Computed values

According to r²SCAN, CaCu2Pt3 (Cmmm) has an average distance between Pt and its 6 nearest neighbours of 2.631 Å.
At the r2SCAN+D3(BJ) level, Zr2SnPtS8 (C2/m) shows an average distance between Pt and its 6 nearest neighbours of 2.426 Å and an average distance between Sn and its 6 nearest neighbours of 2.564 Å.